Simulation summary

According to DFT (r2SCAN), WO$_3$ (tungsten oxide) in R3c has a G-modulus of 28 GPa and a Young's modulus E of 69 GPa. According to DFT (r2SCAN), Mg5TeSe3S in R-3m has a G-modulus of 42 GPa and a Young's modulus E of 104 GPa. According to r2SCAN+rVV10, ordered GeSe$_{0.5}$S$_{0.5}$ in R3m has a G-modulus of 22 GPa and a Young's modulus E of 55 GPa. According to DFT (r2SCAN), Li$_2$AgMn$_2$SiTe$_6$ in C2 has a G-modulus of 8 GPa and a Young's modulus E of 21 GPa. At the DFT (r2SCAN) level, Ba$_4$Nb$_{12}$O$_{19}$ (barium niobium oxide) in Pmmm shows a G-modulus of 106 GPa and a Young's modulus E of 270 GPa. At the DFT (r2SCAN) level, MgHfAs$_2$ (magnesium hafnium arsenide) in Pnnm shows a G-modulus of 60 GPa and a Young's modulus E of 148 GPa. At the DFT (r2SCAN) level, SrWO$_4$ (strontium tungsten oxide) in P4/nbm shows a G-modulus of 37 GPa and a Young's modulus E of 94 GPa. According to r2SCAN+rVV10, NaLa$_5$S$_8$ (sodium lanthanum sulfide) in I$\bar{4}$ has a G-modulus of 37 GPa and a Young's modulus E of 95 GPa. At the r2SCAN+rVV10 level, Ag$_2$Hg$_4$Cd$_2$In$_2$TeS$_9$ in C2 shows a G-modulus of 13 GPa and a Young's modulus E of 36 GPa. According to DFT (r2SCAN), La$_2$YScO$_6$ (lanthanum yttrium scandium oxide) in P2$_1$/c has a G-modulus of 72 GPa and a Young's modulus E of 187 GPa. According to DFT (r2SCAN), AgAu$_2$V$_3$O$_{12}$ (silver gold vanadium oxide) in C2/c has a G-modulus of 17 GPa and a Young's modulus E of 41 GPa. At the DFT (r2SCAN) level, Ba$_{20}$Bi$_3$Sc$_8$O$_{28}$ (barium bismuth scandium oxide) in Pmmm shows a G-modulus of 36 GPa and a Young's modulus E of 93 GPa. According to DFT (r2SCAN), CuRu2S2Cl in I4/mmm has a G-modulus of 39 GPa and a Young's modulus E of 105 GPa. At the DFT (r2SCAN) level, Heusler Co2ZrSn in Fm-3m shows a G-modulus of 87 GPa and a Young's modulus E of 222 GPa. At the r2SCAN+U level, MoO$_3$ (molybdenum oxide) in Pnma shows a G-modulus of 38 GPa and a Young's modulus E of 76 GPa. At the DFT (r2SCAN) level, BaAc$_9$Ge$_2$Se$_8$ in P4/nmm shows a G-modulus of 33 GPa and a Young's modulus E of 84 GPa. At the DFT (r2SCAN) level, CuCoS2 in I-42d shows a G-modulus of 23 GPa and a Young's modulus E of 63 GPa. According to r2SCAN+D4, NbS$_2$Cl$_2$ in C2/m has a G-modulus of 17 GPa and a Young's modulus E of 42 GPa. At the DFT (r2SCAN) level, CsBa$_2$CaGe$_4$ (cesium barium calcium germanide) in Pmmn shows a G-modulus of 17 GPa and a Young's modulus E of 42 GPa. According to DFT (r2SCAN), Rb2Ge2O3 in I213 has a G-modulus of 19 GPa and a Young's modulus E of 48 GPa. According to r2SCAN+rVV10, AlP (aluminum phosphide) in P4$_2$/mnm has a G-modulus of 31 GPa and a Young's modulus E of 84 GPa. At the DFT (r2SCAN) level, intermetallic Pt$_5$SnBi in I4/mmm shows a G-modulus of 57 GPa and a Young's modulus E of 156 GPa. At the r2SCAN+rVV10 level, Zr$_2$N$_2$Te in P6$_3$/mmc shows a G-modulus of 68 GPa and a Young's modulus E of 177 GPa. At the DFT (r2SCAN) level, MgPdTeO$_6$ in P$\bar{3}$1c shows a G-modulus of 73 GPa and a Young's modulus E of 186 GPa.